{"compound": "ScCuTe2", "space_group": "#160", "method": "r²SCAN+rVV10", "Pugh ratio (K/G)": 2.45, "longitudinal sound velocity [km/s]": 4.08, "v_t [km/s]": 2.10, "Debye velocity [km/s]": 2.35, "characteristic Debye temperature Θ [K]": 236, "minimum phonon thermal conductivity [W/mK]": 0.53}